PBEsol gives CuRhTe4 (P2/m, no. 10) (uniaxial strain ε = +1.6% along [100]) an atomic volume of 24 Å^3/atom.